Formula	Symmetry	Theory	Result
RuAlAcO6	#163	r²SCAN	cell volume per atom 13.2 A^3/atom
AlAu4La	#65	r²SCAN	450 nm reflectance 37 %; 550 nm reflectance 60 %; 633 nm reflectance 68 %; 650 nm reflectance 69 %
NbBa3P4	#62	r2SCAN+rVV10	orbital-resolved DOS at E_F for Ba 5d (eV⁻¹ per Ba atom) 0.063; orbital-resolved DOS at E_F for Nb 4d (eV⁻¹ per Nb atom) 0.31; orbital-resolved DOS at E_F for P 3p (eV⁻¹ per P atom) 0.091
Cs4RbBr5	Immm	r2SCAN+rVV10	Rb–Br nearest-neighbor distance 3.45 Å; Cs–Br nearest-neighbor distance 3.57 Å
Pt3HfY2Si4	#115	r²SCAN	Re ε_r at 633 nm wavelength 4.3; dielectric loss factor ε″ at 633 nm wavelength 19
AgBiS2	R-3m	r2SCAN+rVV10	average Bader volume of Ag 31.7 Å3; average Bader volume of Bi 21.8 Å3; average Bader volume of S 29.3 Å3
MnBeCsSe3	#63	r2SCAN+rVV10	avg. Bader charge (Cs) 0.80 e; avg. Bader charge (Be) 1.64 e; avg. Bader charge (Mn) 1.22 e; avg. Bader charge (Se) -1.22 e
(H3O)Ga(H5O2)F5·2H2O	#7	r2SCAN+rVV10 shifted to the HSE06 gap	threshold energy for direct absorption of 1 per micrometer 8.12 eV; computed E_onset − E_g 0.37 eV; threshold energy for direct absorption of 10 per micrometer 9.24 eV; coefficient of direct absorption for 589 nm light 0.00 per μm; limiting efficiency of a 0.5-micrometre-thick solar cell based on the direct absorption spectrum 0.0 %